First-principles data

| compound | case | theory | remark | result |
|---|---|---|---|---|
| bare C54 TiSi2(001) surface | MoO2Cl2 adsorbed on a full inhibitor layer of butanethiol (bound by BuSH → C4H9S* + H*; 5.1 per nm²), less one molecule per cell,, 1.57 nm² of surface per supercell | transition-state theory on r2SCAN+rVV10 | not checked against measurements; the slab has a lower form; with estimated vibrations | Arrhenius activation energy of molecular desorption (400 °C) 2.04 eV; log10 of the prefactor of molecular desorption in s⁻¹ (400 °C) 17.9; log10 of the rate constant of molecular desorption in s⁻¹ (250 °C) -1.8; log10 of the rate constant of molecular desorption in s⁻¹ (400 °C) 2.6; log10 of the rate constant of molecular desorption in s⁻¹ (550 °C) 5.4 |
| amorphous HfO2 with 6.7 OH per nm² | tetrakis(dimethylamido)titanium adsorbed, 1.19 nm² cell | transition-state theory on r2SCAN+rVV10 | not checked against measurements; includes a rearrangement of the surface; one patch of a glass that a learned potential made | Arrhenius activation energy of molecular desorption (250 °C) 1.62 eV; log10 of the prefactor of molecular desorption in s⁻¹ (250 °C) 22.5; log10 of the rate constant of molecular desorption in s⁻¹ (150 °C) 3.2; log10 of the rate constant of molecular desorption in s⁻¹ (250 °C) 6.9; log10 of the rate constant of molecular desorption in s⁻¹ (350 °C) 9.4; log10 of the rate constant of molecular desorption in s⁻¹ (450 °C) 11.2 |
| clean Ru(0001) | HfCl4 adsorbed on a full inhibitor layer of bis(dimethylamino)dimethylsilane (bound by SiMe2(NMe2)2 → SiC6H17N2* + ½ H2; 1.9 per nm²), less one molecule per cell,, 1.57 nm² of surface per supercell | transition-state theory on rev-vdW-DF2//r2SCAN+rVV10 | not checked against measurements; with estimated vibrations | Arrhenius activation energy of molecular desorption (250 °C) 2.57 eV; log10 of the rate constant of molecular desorption in s⁻¹ (150 °C) -13.1; log10 of the rate constant of molecular desorption in s⁻¹ (250 °C) -7.2; log10 of the rate constant of molecular desorption in s⁻¹ (350 °C) -3.2 |
| hydroxylated m-ZrO2(-111) with 4.5 bridging OH/nm² | bis(ethylcyclopentadienyl)ruthenium adsorbed on a full inhibitor layer of acetic acid (bound by AcOH + OH* → C2H3O2* + H2O; 4.5 per nm²), less one molecule per cell,, 1.33 nm² of surface per supercell | transition-state theory on r2SCAN+rVV10 | not checked against measurements; with estimated vibrations | Arrhenius activation energy of molecular desorption (250 °C) 1.02 eV; log10 of the prefactor of molecular desorption in s⁻¹ (250 °C) 18.2; log10 of the rate constant of molecular desorption in s⁻¹ (150 °C) 6.0; log10 of the rate constant of molecular desorption in s⁻¹ (250 °C) 8.4; log10 of the rate constant of molecular desorption in s⁻¹ (350 °C) 10.0 |
| OH-terminated amorphous Al2O3 (7.2 OH nm⁻²) | MoO2Cl2 adsorbed on a full inhibitor layer of butyltrihydroxysilane (bound by Si(nBu)(OH)3 + OH* → SiC4H11O3* + H2O; 3.6 per nm²), less one molecule per cell,, 1.11 nm² of surface per supercell | transition-state theory on optB88-vdW//r2SCAN+rVV10 | not checked against measurements; one patch of a glass that a learned potential made; the reference layer relaxed to a lower form; the slab has a lower form; with estimated vibrations | Arrhenius activation energy of molecular desorption (400 °C) 0.94 eV; log10 of the rate constant of molecular desorption in s⁻¹ (250 °C) 8.2; log10 of the rate constant of molecular desorption in s⁻¹ (400 °C) 10.3; log10 of the rate constant of molecular desorption in s⁻¹ (550 °C) 11.5 |
| Si0.5Ge0.5(100)-p(2×2) (bare surface, buckled dimers) | BCl3 adsorbed, 1.22 nm² of surface per supercell | transition-state theory on r2SCAN+rVV10 | not checked against measurements; one random arrangement of the alloy | Arrhenius activation energy of molecular desorption (250 °C) 0.32 eV; log10 of the prefactor of molecular desorption in s⁻¹ (250 °C) 15.4; log10 of the rate constant of molecular desorption in s⁻¹ (150 °C) 11.5; log10 of the rate constant of molecular desorption in s⁻¹ (250 °C) 12.3; log10 of the rate constant of molecular desorption in s⁻¹ (350 °C) 12.8; log10 of the rate constant of molecular desorption in s⁻¹ (450 °C) 13.1 |
| clean Mo(110) | Mo(C6H6)2 adsorbed on a full inhibitor layer of butanethiol (bound by BuSH → C4H9S* + ½ H2; 5.9 per nm²), less one molecule per cell,, 1.54 nm² of surface per supercell | transition-state theory on rev-vdW-DF2//r2SCAN+rVV10 | not checked against measurements; a structure isn't fully relaxed; with estimated vibrations | Arrhenius activation energy of molecular desorption (250 °C) 0.41 eV; log10 of the rate constant of molecular desorption in s⁻¹ (150 °C) 11.5; log10 of the rate constant of molecular desorption in s⁻¹ (250 °C) 12.5; log10 of the rate constant of molecular desorption in s⁻¹ (350 °C) 13.1 |
| AlN(0001) with a mixed 3:1 NH2:NH3 termination, one group on every top Al atom | bis(acetylacetonato)dicarbonylruthenium adsorbed, 1.00 nm² of surface per supercell | transition-state theory on r2SCAN+rVV10 | not checked against measurements; crowded by its periodic images; the polar slab has an unscreened field | Arrhenius activation energy of molecular desorption (250 °C) 0.65 eV; log10 of the prefactor of molecular desorption in s⁻¹ (250 °C) 19.2; log10 of the rate constant of molecular desorption in s⁻¹ (150 °C) 11.4; log10 of the rate constant of molecular desorption in s⁻¹ (250 °C) 12.9 |
| clean Cu(111) | tricarbonyl(2,3-dimethylbutadiene)ruthenium adsorbed on a full inhibitor layer of ethanol (bound by EtOH → C2H5O* + ½ H2; 4.7 per nm²), less one molecule per cell,, 1.48 nm² of surface per supercell | transition-state theory on optB88-vdW//r2SCAN+rVV10 | not checked against measurements; with estimated vibrations | Arrhenius activation energy of molecular desorption (250 °C) 0.72 eV; log10 of the rate constant of molecular desorption in s⁻¹ (150 °C) 9.8; log10 of the rate constant of molecular desorption in s⁻¹ (250 °C) 11.5; log10 of the rate constant of molecular desorption in s⁻¹ (350 °C) 12.6 |
| amorphous Si2N2O with surface coverages of 1.7 nm⁻² for NH2, 3.4 nm⁻² for OH and 3.4 nm⁻² for NH | GeCl4 adsorbed, 1.18 nm² of surface per supercell | transition-state theory on optB88-vdW//r2SCAN+rVV10 | not checked against measurements; includes a surface proton's move; one patch of a glass that a learned potential made; the slab has a lower form | Arrhenius activation energy of molecular desorption (250 °C) 0.68 eV; log10 of the rate constant of molecular desorption in s⁻¹ (150 °C) 9.5; log10 of the rate constant of molecular desorption in s⁻¹ (250 °C) 11.1; log10 of the rate constant of molecular desorption in s⁻¹ (350 °C) 12.1; log10 of the rate constant of molecular desorption in s⁻¹ (450 °C) 12.8 |
| amorphous SiO2 with 4.1 OH per nm² | NH3 adsorbed on a full inhibitor layer of (dimethylamino)trimethylsilane (bound by SiMe3(NMe2) + H* → SiC3H9* + C2H7N; 2.8 per nm²), 1.45 nm² cell | transition-state theory on HSE06-D3(BJ)//r2SCAN+rVV10 | r2SCAN+rVV10 missed its lab check on layers' densities and losses; one patch of a glass that a learned potential made; the slab has a lower form | Arrhenius activation energy of molecular desorption (250 °C) 0.21 eV; log10 of the rate constant of molecular desorption in s⁻¹ (150 °C) 12.4; log10 of the rate constant of molecular desorption in s⁻¹ (250 °C) 12.9 |
| OH/NH-covered β-Si3N4(0001), with 6.0 OH nm⁻² and 6.0 NH nm⁻² | dicarbonyl(cyclopentadienyl)(ethyl)ruthenium adsorbed, 1.50 nm² of surface per supercell | transition-state theory on optB88-vdW//r2SCAN+rVV10 | not checked against measurements; the slab has a lower form | Arrhenius activation energy of molecular desorption (250 °C) 0.71 eV; log10 of the rate constant of molecular desorption in s⁻¹ (150 °C) 9.1; log10 of the rate constant of molecular desorption in s⁻¹ (250 °C) 10.7; log10 of the rate constant of molecular desorption in s⁻¹ (350 °C) 11.8; log10 of the rate constant of molecular desorption in s⁻¹ (450 °C) 12.6 |
| bare W(110) | bis(cyclopentadienyl)dimethylhafnium adsorbed on a full inhibitor layer of aniline (bound by aniline → C6H6N* + ½ H2; 2.0 per nm²), 1.48 nm² cell | transition-state theory on r2SCAN+rVV10 | not checked against measurements; with estimated vibrations | Arrhenius activation energy of molecular desorption (250 °C) 0.88 eV; log10 of the prefactor of molecular desorption in s⁻¹ (250 °C) 17.8; log10 of the rate constant of molecular desorption in s⁻¹ (150 °C) 7.2; log10 of the rate constant of molecular desorption in s⁻¹ (250 °C) 9.3; log10 of the rate constant of molecular desorption in s⁻¹ (350 °C) 10.6 |
| bare TiN(100) surface | bis(ethylbenzene)molybdenum adsorbed on a full inhibitor layer of bis(dimethylamino)dimethylsilane (bound by SiMe2(NMe2)2 → SiC4H12N* + C2H6N*; 1.1 per nm²), less one molecule per cell,, 1.78 nm² of surface per supercell | transition-state theory on r2SCAN+rVV10 | not checked against measurements; a structure isn't fully relaxed; with estimated vibrations | Arrhenius activation energy of molecular desorption (250 °C) 0.90 eV; log10 of the prefactor of molecular desorption in s⁻¹ (250 °C) 18.7; log10 of the rate constant of molecular desorption in s⁻¹ (150 °C) 7.9; log10 of the rate constant of molecular desorption in s⁻¹ (250 °C) 10.0; log10 of the rate constant of molecular desorption in s⁻¹ (350 °C) 11.4 |
| amorphous MoO3, OH coverage 4.1 nm⁻² (native MoOx model) | 3-hexyne adsorbed, 1.46 nm² of surface per supercell | transition-state theory on r2SCAN+rVV10 | not checked against measurements; one patch of a glass that a learned potential made | Arrhenius activation energy of molecular desorption (250 °C) 0.48 eV; log10 of the prefactor of molecular desorption in s⁻¹ (250 °C) 16.8; log10 of the rate constant of molecular desorption in s⁻¹ (150 °C) 11.1; log10 of the rate constant of molecular desorption in s⁻¹ (250 °C) 12.2; log10 of the rate constant of molecular desorption in s⁻¹ (350 °C) 12.9 |
| OH-terminated amorphous TiO2 (4.1 OH nm⁻²) | MoO2Cl2 adsorbed on a full inhibitor layer of acetic acid (bound by AcOH + OH* → C2H3O2* + H2O; 4.1 per nm²), less one molecule per cell,, 1.46 nm² of surface per supercell | transition-state theory on HSE06-D3(BJ)//r2SCAN+rVV10 | not checked against measurements; one patch of a glass that a learned potential made; with estimated vibrations | Arrhenius activation energy of molecular desorption (400 °C) 1.17 eV; log10 of the rate constant of molecular desorption in s⁻¹ (250 °C) 6.6; log10 of the rate constant of molecular desorption in s⁻¹ (400 °C) 9.1; log10 of the rate constant of molecular desorption in s⁻¹ (550 °C) 10.7 |
| OH-terminated amorphous Ta2O5 (4.7 OH nm⁻²) | bis(acetylacetonato)dioxomolybdenum adsorbed, 1.27 nm² of surface per supercell | transition-state theory on ωB97M-V//r2SCAN+rVV10 | not checked against measurements; one patch of a glass that a learned potential made; the slab has a lower form | Arrhenius activation energy of molecular desorption (250 °C) 1.83 eV; log10 of the rate constant of molecular desorption in s⁻¹ (150 °C) -0.2; log10 of the rate constant of molecular desorption in s⁻¹ (250 °C) 4.0; log10 of the rate constant of molecular desorption in s⁻¹ (350 °C) 6.8; log10 of the rate constant of molecular desorption in s⁻¹ (450 °C) 8.8 |
| Si(100)-(2×1), with one Cl on each dimer atom | SiH4 adsorbed, 1.18 nm² cell | transition-state theory on optB88-vdW//r2SCAN+rVV10 | not checked against measurements | Arrhenius activation energy of molecular desorption (250 °C) 0.08 eV; log10 of the rate constant of molecular desorption in s⁻¹ (150 °C) 12.0; log10 of the rate constant of molecular desorption in s⁻¹ (250 °C) 12.2; log10 of the rate constant of molecular desorption in s⁻¹ (350 °C) 12.3; log10 of the rate constant of molecular desorption in s⁻¹ (450 °C) 12.4 |
| clean Co(0001) | dicarbonyl(methylcyclopentadienyl)(nitrosyl)molybdenum adsorbed, 0.84 nm² of surface per supercell | transition-state theory on r2SCAN+rVV10 | - | Arrhenius activation energy of molecular desorption (250 °C) 3.24 eV; log10 of the prefactor of molecular desorption in s⁻¹ (250 °C) 20.5; log10 of the rate constant of molecular desorption in s⁻¹ (150 °C) -18.1; log10 of the rate constant of molecular desorption in s⁻¹ (250 °C) -10.7; log10 of the rate constant of molecular desorption in s⁻¹ (350 °C) -5.7; log10 of the rate constant of molecular desorption in s⁻¹ (450 °C) -2.2 |
| bare TiC(100) surface | HfCl4 adsorbed, 1.21 nm² of surface per supercell | transition-state theory on r2SCAN+rVV10 | not checked against measurements | Arrhenius activation energy of molecular desorption (250 °C) 2.72 eV; log10 of the prefactor of molecular desorption in s⁻¹ (250 °C) 18.3; log10 of the rate constant of molecular desorption in s⁻¹ (150 °C) -14.1; log10 of the rate constant of molecular desorption in s⁻¹ (250 °C) -7.9; log10 of the rate constant of molecular desorption in s⁻¹ (350 °C) -3.7; log10 of the rate constant of molecular desorption in s⁻¹ (450 °C) -0.7 |
| OH-terminated amorphous InGaZnO4 (6.9 OH nm⁻²) | HfCl4 adsorbed on a full inhibitor layer of aniline (bound by aniline + OH* → C6H6N* + H2O; 4.3 per nm²), less one molecule per cell,, 1.16 nm² of surface per supercell | transition-state theory on HSE06-D3(BJ)//r2SCAN+rVV10 | not checked against measurements; one patch of a glass that a learned potential made; the slab has a lower form; with estimated vibrations | Arrhenius activation energy of molecular desorption (250 °C) 1.38 eV; log10 of the rate constant of molecular desorption in s⁻¹ (150 °C) 2.6; log10 of the rate constant of molecular desorption in s⁻¹ (250 °C) 5.7; log10 of the rate constant of molecular desorption in s⁻¹ (350 °C) 7.9 |